Calculated properties

Q: What does PBEsol ΔSCF on r2SCAN+rVV10 geometries give for a Sb atom (in BrHOSb; bonded to O and Br, and to O of the surface) of the adsorbed product of the step O-SbBr2* + H2O → O-SbBr(OH)* + HBr (earlier: SbBr3 binds at O-H and loses Br as HBr) on α-cristobalite SiO₂(101) surface with 4.9 single silanol groups per nm² (coverage = 0.61/nm2) (remark: its lab check passed, but had no case like this; its calibration, in a metal, may not carry over; the product may have lower forms; less sure, as electrons probably drifted into a level that the hole pulls down)?
A: The core-level Sb 3d5/2 binding energy (from the vacuum level of the adsorbate-free surface, calibrated to one measured line) is 536.96 eV.